DFT (r2SCAN) gives diffusion of the Al self-interstitial along the coincidence interface of NiAl(110) with Si-terminated 3C-SiC(111) (coincidence-site match of 10:14 surface cells, θ = 10.9°, SiC strain 1.4%, -0.6%) (remark: this method missed its lab check; an idealized interface; the defect's lowest form includes an antisite, and might come apart; a path might leave an antisite behind; may depend on the cell's width) a [001] migration barrier of 1.93 eV, a minimum migration barrier over directions, relative to the bulk value of 1.04 eV and a migration barrier in the easiest direction minus the bulk's, plus the segregation energy of -2.75 eV.

PBEsol (partly with r²SCAN force constants) + T-matrix and Boltzmann transport gives the silicon interstitial in 3C-GaP (defect charge +2, concentration 1e20 cm⁻³, carrier-phonon scattering not included) (remark: the same calculation in r2SCAN missed its lab check on dopants that give free carriers; the defect's scattering is probably a little low; from a small supercell, whose images affect the defect strongly) a drop in κ_lat at T = 300 K of 49 % and a defect-induced thermal resistivity at 300 K of 10 m K/kW.

LAK + Boltzmann transport with a constant mean free path gives SnNiLu (Pnma, orthorhombic) (relaxed using the r2SCAN functional, b the shortest axis and c the longest) (remark: not checked against measurements) a Δρ⊥/ρ0 (orbital, averaged over three axes, Bλ = 100 T·nm) of 2.3 %, a Δρ⊥/ρ0 (orbital, averaged over three axes, Bλ = 1000 T·nm) of 44 %, an ordinary (orbital) longitudinal magnetoresistance averaged over three axes at a field–mean-free-path product of 100 T nm of 1.4 % and an ordinary (orbital) longitudinal magnetoresistance averaged over three axes at a field–mean-free-path product of 1000 T nm of 25 %.

scalar-relativistic CCSD(T) gives an isolated pair of neutral K and Au atoms (lowest electronic state found, relative to the separate atoms) (remark: not checked against measurements) a pair potential V(r) at r = 1.6 Å of 11.89 eV, a pair potential V(r) at r = 1.8 Å of 4.463 eV, a pair potential V(r) at r = 2 Å of 0.849 eV, a pair potential V(r) at r = 2.2 Å of -1.024 eV and a pair potential V(r) at r = 2.4 Å of -1.997 eV.

r²SCAN+rVV10 gives the etch step (*O)3SiCl + HCl(g) + H2O(g) → (*O)2SiCl2 + *OH + H2O(g) (HCl breaking the Si-O back bond, with H2O as the proton's relay) on a-SiO2 surface with OH coverage of 4.1 nm⁻² (initial coordination shell of the reacting Si: 3 O at 1.60, 1.62 and 1.64 Å plus 1 Cl at 2.04 Å, scissile bond 1.64 Å, supercell area 1.45 nm²) (remark: one patch of a glass that a learned potential made; one site of one small amorphous model; the reference surface relaxed to a lower form; the surface is metastable, as it has a lower form; so low a frequency is only rough) a transition-state imaginary frequency ν‡ (lower limit) of 186 cm^-1.

DFT (PBEsol) gives a 6-atom Mo cluster on bare tetragonal W2N(001), of the β-Mo2N type (lowest flat-lying form) (remark: the surface is metastable, as it has a lower form) a minimum Mo–Mo distance within the cluster of 2.48 Å, a d_min to surface N of 2.00 Å, a net Bader charge of the cluster of 0.32 e, a Hirshfeld-partitioned net spin moment on the supported cluster of 0.0 μB and a metal–support adhesion energy of the whole cluster, with the free cluster held in its adsorbed shape (positive if bound) of 24.02 eV.

r²SCAN+rVV10 with PBEsol's Born charges and ε∞ gives Be/Sb co-substituted anatase TiO2 with 1 Be and 2 Sb on the Ti sublattice per 8 f.u. (minimum-energy configuration among those examined, no residual stress, sp. gr. P1, anatase parent-cell axes (a ≤ b), monodomain at constant strain and 0 K) (remark: this method missed its lab check) an isotropic average of the static dielectric tensor of 26.2, a static dielectric constant along a of 23.1, a static dielectric constant along b of 39.7 and a total (ionic + electronic) dielectric constant in the c direction of 15.7.

transition-state theory with Eckart tunneling on ωB97M-V//ωB97X-D3(BJ) predicts that the gas-phase reaction HfCp2Cl2 + SiH3OH → Hf(OSiH3)Cp2Cl + HCl (second reactant: a molecular model of a lone silanol, in its smallest model; surface modeled: silica) (remark: not checked against measurements) has a log10(k∞/cm³ molecule⁻¹ s⁻¹) at 100 °C of -16.1, a log10(k∞/cm³ molecule⁻¹ s⁻¹) at 200 °C of -15.9, a log10(k∞/cm³ molecule⁻¹ s⁻¹) at 300 °C of -15.8 and a log10(k∞/cm³ molecule⁻¹ s⁻¹) at 400 °C of -15.6.

TASK gives the H interstitial at the SiO2/Si0.75Ge0.25(110) interface (Si0.75Ge0.25 strained to Si) (amorphous SiO2 layer, 5.2 Å away from interface 2, bonded to 1 oxygen when the charge is +1 and to 1 silicon when it is -1) (remark: one site in one model; a metastable level in HSE06; the same calculation in HSE06 missed its lab check) a thermodynamic charge-state transition energy (+1/0) from the valence band top of Si0.75Ge0.25 of 0.82 eV and a thermodynamic charge-state transition energy (0/-1) from the valence band top of Si0.75Ge0.25 of 0.01 eV.

DFT (r2SCAN) gives La substituting for Hf in a Mo(110)/monoclinic HfO2(010)/Mo(110) stack (within the monoclinic HfO2 layer, d = 10.4 Å from the electrode's outermost plane, interface 1, 7 O neighbours, 9.4×10¹³ cm^-2) (remark: one site in one model; not checked against measurements) a formation energy E_form at the metal electrode's Fermi level (chemical potentials from dhcp La and hcp Hf) of 1.00 eV.

r²SCAN-D4//ωB97X-D3(BJ) gives F atom loss from gaseous TiF2(NH2) to form TiF(NH2) (remark: not checked against measurements) a BDE at 0 K of 6.60 eV.

PBE0-D3(BJ) gives the gas-phase reaction ScCp2(SH) → ScCp2 + SH a Sc-L bond length in the reactant (L = leaving ligand, bound through S) of 2.441 Å, a total WMBO to the leaving ligand of 0.89, a relaxed bond force constant k_relaxed for the bond that dissociates of 144 N/m, a Bader charge of the leaving ligand in the reactant of -0.67 e and a ΔE_elec for dissociation into unrelaxed fragments of 401 kJ/mol.

DD-r²SCAN gives a molybdenum atom occupying a hafnium lattice site in baddeleyite-type HfO2 (spin state with total moment 2 μB for defect charge -2 and 1 μB for defect charge -3) (remark: one charge is never the lowest (negative U); such values missed their lab check) an E(q = -2, Req of q = -3) − E(q = -2, Req of q = -2) of 1.45 eV, a Huang–Rhys factor in charge state -2, starting from the geometry of charge state -3 of 52, an energy of the effective phonon mode at charge -2, 1D configuration coordinate for the -2/-3 transition of 24 meV and an energy of the effective phonon mode at charge -3, 1D configuration coordinate for the -2/-3 transition of 26 meV.

binary-encounter-Bethe (BEB) theory on Hartree-Fock orbitals with an ωB97M-V threshold predicts that gaseous AlMeBr2 (name: dibromo(methyl)aluminium) (remark: not checked against measurements) has an electron-impact total ionization cross section (TICS) at 12 eV of 0.345 Å², an electron-impact total ionization cross section (TICS) at 15 eV of 2.30 Å², an electron-impact total ionization cross section (TICS) at 20 eV of 5.89 Å², an electron-impact total ionization cross section (TICS) at 30 eV of 10.2 Å², an electron-impact total ionization cross section (TICS) at 50 eV of 13.1 Å² and an electron-impact total ionization cross section (TICS) at 70 eV of 13.4 Å².

scalar-relativistic MP2 predicts that an isolated system of one neutral neon atom and one neutral palladium atom (zero of energy at infinitely separated atoms, lowest electronic state obtained) (remark: not checked against measurements) has a pair potential V(r) at r = 0.6 Å of 501.7 eV, a pair potential V(r) at r = 0.7 Å of 294.1 eV, a pair potential V(r) at r = 0.8 Å of 180.7 eV, a pair potential V(r) at r = 0.9 Å of 114.4 eV, a pair potential V(r) at r = 1 Å of 72.77 eV and a pair potential V(r) at r = 1.1 Å of 46.02 eV.

DFT (r2SCAN) gives an O atom (bonded to 2 In and 1 Zn; 3.77 Å from the defect) at interstitial H (charge +1; as a hydroxyl; nearest metals Ga at 2.4 Å, Ga at 2.7 Å, In at 2.8 Å, Ga at 3.1 Å and Ga at 3.4 Å) in amorphous phase of In-Ga-Zn-O with 3:2:1 cation stoichiometry (remark: such values missed their lab check; a learned potential made the glass) a ¹⁷O QCC (C_Q) of 6.30 MHz and a ηQ of 0.61.